DFT results

compound; system; theory; remark; result
a-In–Ga–Zn–O with cation ratio In:Ga:Zn = 3:1:2; "In atom (with a share of the trapped electrons; neighbours O at 2.13, 2.16, 2.23 and 2.34 Å; nearest metal Ga at 2.55 Å; 1.88 Å from the defect) at an O vacancy (charge 0; the missing O was bonded to 1 In, 1 Ga and 2 Zn; nearest metals Ga at 1.7 Å, In at 1.9 Å, Zn at 2.4 Å, Zn at 2.9 Å and Zn at 2.9 Å)"; HSE06 on r2SCAN geometries; "such values missed their lab check, which had only other elements; a learned potential made the glass; includes a lasting rearrangement of the glass; the sign means little, as η is near 1"; "C_Q (e²qQ/h) of ¹¹⁵In 377 MHz; asymmetry parameter η of the electric field gradient tensor 0.90"
amorphous ternary oxide containing indium and gallium in a mole ratio of 2 to 1; "In atom (bonded to 6 O; 2.48 Å from the defect) at interstitial H (charge -1; as H on metal; nearest metals In at 1.8 Å, In at 2.2 Å, In at 2.5 Å, In at 3.0 Å and In at 3.2 Å)"; HSE06 on r2SCAN geometries; "such values missed their lab check, which had only other elements; a learned potential made the glass; usually not the lowest form at this charge; includes a lasting rearrangement of the glass; the sign means little, as η is near 1"; C_Q (e²qQ/h) of ¹¹⁵In -319 MHz
low-density a-InGaZnO4 model with ρ = 5.53 g·cm⁻³; "In atom (bonded to 5 O; 3.79 Å from the defect) at an O vacancy holding one H (charge -1; as H on metal; the missing O was bonded to 1 Ga and 2 Zn; nearest metals Zn at 1.8 Å, Zn at 2.5 Å, Ga at 2.7 Å, Zn at 3.4 Å and Ga at 3.8 Å)"; HSE06 on r2SCAN geometries; "such values missed their lab check, which had only other elements; a learned potential made the glass; metals trap two of the electrons, and in HSE06 such forms are almost never as stable as charge +1"; C_Q (e²qQ/h) of ¹¹⁵In -284 MHz
a-In–Ga–Zn–O with cation ratio In:Ga:Zn = 2:1:1; "In atom (bonded to 5 O; to 6 O without the defect; 3.83 Å from the defect) at interstitial H (charge -1; as H on metal; nearest metals In at 1.7 Å, Zn at 2.3 Å, Ga at 3.0 Å, In at 3.4 Å and In at 3.4 Å)"; HSE06 on r2SCAN geometries; "such values missed their lab check, which had only other elements; a learned potential made the glass; usually not the lowest form at this charge"; C_Q (e²qQ/h) of ¹¹⁵In 146 MHz
In2O3 (amorphous); "In atom (bonded to 6 O; 3.25 Å from the defect) at interstitial H (charge -1; as H on metal; nearest metals In at 1.9 Å, In at 2.0 Å, In at 2.9 Å, In at 3.0 Å and In at 3.2 Å)"; HSE06 on r2SCAN geometries; "such values missed their lab check, which had only other elements; a learned potential made the glass; usually not the lowest form at this charge"; C_Q (e²qQ/h) of ¹¹⁵In -310 MHz
a-In–Ga–Zn–O with cation ratio In:Ga:Zn = 4:2:3; In atom (bonded to 6 O at 2.09 to 2.31 Å), defect-free, quenched sample 2; HSE06 on r2SCAN geometries; "such values missed their lab check, which had only other elements; a learned potential made the glass"; C_Q (e²qQ/h) of ¹¹⁵In -157 MHz
amorphous ternary oxide containing indium and gallium in a mole ratio of 3 to 1; "In atom (bonded to 5 O and 1 H; to 5 O without the defect; 2.01 Å from the defect) at an O vacancy holding one H (charge -1; as H on metal; the missing O was bonded to 3 In and 1 Ga; nearest metals In at 2.0 Å, Ga at 2.1 Å, In at 2.5 Å, In at 3.3 Å and In at 3.6 Å)"; LAK on r2SCAN geometries; "such values missed their lab check, which had only other elements; a learned potential made the glass; it may ionize in a larger cell; metals trap two of the electrons, and in HSE06 such forms are almost never as stable as charge +1; includes a lasting rearrangement of the glass"; C_Q (e²qQ/h) of ¹¹⁵In -209 MHz
a-In–Ga–Zn–O with cation ratio In:Ga:Zn = 1:4:1; "In atom (bonded to 5 O; 3.18 Å from the defect) at interstitial H (charge -1; as H on metal; nearest metals Ga at 1.6 Å, Ga at 2.9 Å, Ga at 3.1 Å, In at 3.2 Å and In at 3.2 Å)"; HSE06 on r2SCAN geometries; "such values missed their lab check, which had only other elements; a learned potential made the glass; usually not the lowest form at this charge; includes a lasting rearrangement of the glass"; C_Q (e²qQ/h) of ¹¹⁵In -156 MHz